Task: estimate the TASK result for Sn substituting for As in H2InAsO5 (P-1) (1 in 4).
Answer: net spin moment of the cell 1 μB and largest spin moment on one atom 0.666 μB

Task: estimate the PET-MAD-S 1.6 (machine-learned potential) result for Cu9Ca2Sr (C2/m, monoclinic).
Answer: volume 16.2 Å³ per atom

Task: estimate the r2SCAN result for a neutral Cd-on-Sc antisite in Sc4CdZnO8 (F-43m) (28-atom cell).
Answer: mean outward shift of the defect site's first shell of neighbours 0.120 Å and largest shift of a host atom 0.134 Å

Q: What does r2SCAN give for the (11-20) surface of Sc2SiS (R-3m, rhombohedral) (3.7 Å thick film)?
A: The surface energy is 1.21 J/m².

Q: What does HSE06 give for a slab model of the (101) surface of RuW4V5 (~9 Å slab cut parallel to {510} of the cubic parent structure, with Ta occupying the outermost V sites)?
A: The calculated band gap is 0.00 eV.

Task: estimate the r2SCAN result for the (100) surface of TaZrC2 (P4/nmm, tetragonal) (4.8 Å thick film).
Answer: work function 3.60 eV

Task: estimate the r2SCAN result for Zr6ON3 (R3, rhombohedral).
Answer: density of states within about 0.4 eV of the Fermi level 0.395 states/eV per atom and energy of mixing from Zr3O2 and Zr3N2 in the R-3c structure -15.43 meV/atom

Task: estimate the PBEsol result for the (100) surface of Gd2B3C2 (Cmmm) (8.5 Å film).
Answer: density of states within about 0.2 eV of the Fermi level 0.418 states/eV per atom, spin polarisation near the Fermi level -9.98 % and largest spin moment on one atom 6.958 μB

Q: What does r²SCAN+D3(BJ)+SOC give for the (010) surface of Sr5N2S2 (C2/m) (9.7 Å film)?
A: The ionization potential is 3.07 eV.

Q: What does HSE06 give for an ultrathin sheet of ordered GeSe0.5Te0.5 (+0.75% in-plane biaxial strain)?
A: The calculated widest gap near the Fermi level is 1.000 eV and the calculated gap between filled and empty levels is 1.000 eV.

Q: What does LDA give for Zr6AlAs2 (P-62m) (remark: doubtful: it includes the strain energy of another functional's geometry)?
A: The energy of formation is -0.76 eV per atom.

Task: estimate the r²SCAN+D3(BJ)-ATM result for VO3 (C2/m, monoclinic).
Answer: largest spin moment on one atom 0.654 μB

Task: estimate the MACE-MPA-0 (machine-learned potential) result for AlScYN3 (Cm, monoclinic).
Answer: transverse speed of sound in a polycrystal 4.462 km/s and elastic Debye temperature 641.9 K

Q: What does PBEsol give for the (110) surface of AlWTi2 (Fm-3m, cubic) (8.9 Å thick film) (remark: doubtful: the average over energy may be far from the value at the Fermi level itself, and can even change the other way)?
A: The density of states within about 0.2 eV of the Fermi level is 1.009 states/eV per atom.

Task: estimate the PBEsol result for ZnMgSiO4 (Imma, orthorhombic).
Answer: volume 9.9 Å³ per atom

Task: estimate the PBEsol result for Ti2HfSiC4 (P3m1, trigonal).
Answer: energy of formation -0.16 eV per atom

Q: What does PBEsol give for Br substituting for O (4-fold site) in hexagonal La2O3 (P-3m1) (1 in 27) (remark: doubtful)?
A: The net spin moment of the cell is 0.500 μB and the largest spin moment on one atom is 0.013 μB.

Task: estimate the mBEEF result for CsCl-type AlRu.
Answer: density of states within about 0.4 eV of the Fermi level 0.724 states/eV per atom

Task: estimate the SCAN+rVV10 result for the point defect Zn_Co in Co2BaGe2 (I4/mmm, tetragonal) (10% Zn doping).
Answer: density of states within about 0.4 eV of the Fermi level 0.591 states/eV per atom

Task: estimate the PBEsol result for the (10-10) surface of Ga2Cu3Pd4 (P-3m1, trigonal) (3.6 Å thick film) (remark: doubtful).
Answer: density of states within about 0.2 eV of the Fermi level 0.282 states/eV per atom

Q: What does HSE06 give for the point defect v_Cu^× in Cr3Cu2SbSe8 (R-3m, rhombohedral) (supercell size: 28 atoms)?
A: The net spin moment of the cell is 17.07 μB and the largest spin moment on one atom is 3.126 μB.

Task: estimate the MACE-MPA-0 (machine-learned potential) result for the point defect v_O^× in antiperovskite InLa3O (Pm-3m, cubic) (supercell size: 40 atoms, reference: pure elements).
Answer: defect formation energy 6.88 eV

Q: What does PBEsol give for the point defect v_Ni^× in cubic NiO (32-atom supercell, O-rich conditions) (remark: not the ground state; doubtful)?
A: The defect formation energy is -2.66 eV.

Q: What does MACE-MPA-0 (machine-learned potential) give for RhAuO2 (P63/mmc, hexagonal)?
A: The volume is 13.1 Å³ per atom.